BEEF-vdW run on AlV in Cm, monoclinic finished: energy of formation = -0.20 eV per atom
PBEsol run on zinc-blende Sn0.5Si0.5 finished: highest zone-centre vibration of the computed cell = 343.4 cm⁻¹, energy of mixing from Si and Sn in the Fd-3m structure = 141.1 meV/atom
r2SCAN+SOC run on Hf2V2CN2 in Imm2 finished: volume = 11.7 Å³ per atom
MVS run on monoclinic BiVO4 in C2/c, monoclinic finished: calculated band gap = 2.32 eV